1. TiAl2 (I41/amd), Fe substituting for Al (next to 6 Al and 6 Ti), 1 in 16: SevenNet-l3i5 (machine-learned potential) substitution energy 0.6 eV
2. Ga4SeS3 (Cm, monoclinic), freestanding sheet, 3 ML: PBEsol+D3(BJ) (remark: doubtful) electron affinity 4.0 eV
3. YCo2B2 (I4/mmm, tetragonal): LDA density of states within about 0.4 eV of the Fermi level 0.381 states/eV per atom
4. ZrP2S6 (P4_2/m, tetragonal): r2SCAN volume 25 Å³ per atom
5. SnSi3 (P-4m2, tetragonal): PBE calculated widest gap near the Fermi level 0.342 eV, calculated gap between filled and empty levels 0.342 eV
6. PbSiGe2 (R3m), (11-20) surface, 6.2 Å film: PBE density of states within about 0.2 eV of the Fermi level 0.546 states/eV per atom
7. SnGeSi (Cm, monoclinic), (010)-oriented surface, 4.2 Å film with H-terminated surfaces: PBE ionization potential 5.0 eV
8. NiAl3 (Pnma, orthorhombic), (010)-oriented surface, film thickness 3.7 Å: PBEsol density of states within about 0.2 eV of the Fermi level 0.834 states/eV per atom
9. GeSSe (P3m1): PBE+D3(BJ) elastic constant C44 11.67 GPa, Poisson's ratio (Hill average) 0.253
10. Mg2AsI (R3m): PET-OMat-S (machine-learned potential) volume 33 Å³ per atom
11. cubic SrF2, (111)-oriented surface, film thickness 16.9 Å: PBE surface energy 0.3 J/m² [measured: surface energy 0.356 J/m² (single crystal, (111) face, cleavage)]
12. rutile-type RuO2, (100)-oriented surface, film thickness 11.2 Å: LDA density of states within about 0.2 eV of the Fermi level 0.591 states/eV per atom
13. TiHfCN (R3m, rhombohedral), (11-20)-oriented surface, film thickness 4.7 Å: r2SCAN surface energy 3.5 J/m²
14. Bi4Se3Te3 (Pm, monoclinic), neutral point defect V_Se (site 6 of 6), 40-atom simulation cell: HSE06@PBE calculated widest gap near the Fermi level 0.561 eV, calculated gap between filled and empty levels 0.561 eV
15. TiTaSi4 (F222, orthorhombic), (110)-oriented surface, film thickness 8.3 Å: PBEsol density of states within about 0.2 eV of the Fermi level 0.545 states/eV per atom
16. TaNiAl2 (I-4m2, tetragonal), (100)-oriented surface, film thickness 3.8 Å: PBE (remark: doubtful) density of states within about 0.2 eV of the Fermi level 0.524 states/eV per atom